At the r2SCAN level, a self-trapped hole in ScAl3C3 (P63/mmc) (remark: no self-trapped carrier was found) shows a polaron binding energy of 0.00 eV.
According to r2SCAN, a hole trapped by its own lattice distortion in Bi2P4O13 (C2/c) has a polaron binding energy of 0.93 eV, a level energy relative to the VBM (E − E_VBM) of 2.38 eV, a lattice deformation energy of 1.45 eV and a hopping barrier of 0.09 eV.
At the r2SCAN level, a self-trapped hole in SrTiSiO5 (C2/c) shows a polaron binding energy of 0.89 eV, a level energy relative to the VBM (E − E_VBM) of 2.21 eV, a lattice deformation energy of 1.32 eV and a hopping barrier of 0.38 eV.
According to r²SCAN+rVV10, a self-trapped electron in Ge4Se3S (P-1) (remark: no self-trapped carrier was found) has a polaron binding energy of 0.00 eV.
According to r2SCAN, electron self-trapping in SrCuSbOSe2 (P2_1/m) (remark: no self-trapped carrier was found) has a polaron binding energy of 0.00 eV.
According to r2SCAN, electron self-trapping in half-Heusler TaCoSn (F-43m) (remark: no self-trapped carrier was found) has a polaron binding energy of 0.00 eV.
According to r2SCAN, a hole trapped by its own lattice distortion in BABF (BaAl(BO3)F2) (P-62c) has a polaron binding energy of 1.19 eV, a level energy relative to the VBM (E − E_VBM) of 2.92 eV and a lattice deformation energy of 1.73 eV.
According to r2SCAN, a self-trapped hole in PrBO3 (Pnma) has a polaron binding energy of 0.58 eV, a level energy relative to the VBM (E − E_VBM) of 1.83 eV and a lattice deformation energy of 1.25 eV.
According to r²SCAN+rVV10, electron self-trapping in InAl3Sb4 (P-43m) (remark: no self-trapped carrier was found) has a polaron binding energy of 0.00 eV.
At the r2SCAN level, a self-trapped hole in Y2Hf2O5Se2 (I4/mmm) (remark: no self-trapped carrier was found) shows a polaron binding energy of 0.00 eV.
According to r2SCAN, electron self-trapping in hafnium(IV) nitride (Hf3N4) (C2/m) (remark: no self-trapped carrier was found) has a polaron binding energy of 0.00 eV.
At the r²SCAN+rVV10 level, a hole trapped by its own lattice distortion in bismuth disulfide (BiS2) (C2/m) (remark: no self-trapped carrier was found) shows a polaron binding energy of 0.00 eV.
According to r2SCAN, a hole trapped by its own lattice distortion in LiNbAs2O7 (P1) has a polaron binding energy of 0.87 eV, a level energy relative to the VBM (E − E_VBM) of 2.04 eV, a lattice deformation energy of 1.17 eV and a hopping barrier of 0.40 eV.
According to r²SCAN+rVV10, a self-trapped hole in Mg2Cd2Te3Se (C2) (remark: no self-trapped carrier was found) has a polaron binding energy of 0.00 eV.
According to r2SCAN, a hole trapped by its own lattice distortion in Sr2BiScO6 (P2_1/c) has a polaron binding energy of 0.48 eV, a level energy relative to the VBM (E − E_VBM) of 1.38 eV, a lattice deformation energy of 0.90 eV and a hopping barrier of 0.26 eV.
According to r2SCAN, a self-trapped hole in InF3 (R-3c) has a polaron binding energy of 1.75 eV, a level energy relative to the VBM (E − E_VBM) of 4.02 eV, a lattice deformation energy of 2.27 eV and a hopping barrier of 0.14 eV.